Computed values

Ni₅Sn (Cmmm) was studied in PBEsol+DMFT, where its largest long-lived d-shell local moment in the paramagnetic state equals 0.198 Bohr magnetons, its largest instantaneous d-shell moment m_inst equals 1.014 Bohr magnetons and its QP mass enhancement equals 1.841. Within PBEsol+DMFT, SrPtNi (Imma) is found to have a largest long-lived d-shell local moment in the paramagnetic state of 0.172 Bohr magnetons, a largest instantaneous d-shell moment m_inst of 0.969 Bohr magnetons and a QP mass enhancement of 1.511.